Computed values

Task: estimate the r²SCAN result for the lithium yttrium silicide LiY7Si8 in #59.
Answer: volume 21.4 Å³ per atom

Q: What does HSE give for AlCaNaO6Te in #146?
A: The volume is 10.6 Å³ per atom.

Task: estimate the r²SCAN result for LaLuSiO5 in P21/c.
Answer: volume 13.4 Å³ per atom

Task: estimate the r²SCAN+rVV10 result for In3Li3S4Se4Zn2 in #11.
Answer: volume 23.4 Å³ per atom

Q: What does r²SCAN+rVV10 give for intermetallic Co3SnBi in #62?
A: The volume is 15.9 Å³ per atom.

Task: estimate the r²SCAN+rVV10 result for Zn6In5GaAs6Te6 in Pm.
Answer: volume 27.6 Å³ per atom

Q: What does r²SCAN give for the scandium nitride Sc5N4 in #166?
A: The volume is 12.9 Å³ per atom.

Task: estimate the r²SCAN+rVV10 result for Ge5O8(OH)4 in P-1.
Answer: volume 8.3 Å³ per atom

Q: What does GGA-PBEsol give for Ba2Pt9SbSi5 in #5?
A: The volume is 19.9 Å³ per atom.

Task: estimate the HSE result for Cs8Pb7SnO12 in Pm.
Answer: volume 29.5 Å³ per atom

Task: estimate the r²SCAN result for KCa2La2BiFe2TiO12 in P-1.
Answer: volume 13.6 Å³ per atom

Q: What does r²SCAN give for Ti2AlB6 in P6/mmm?
A: The volume is 8.5 Å³ per atom.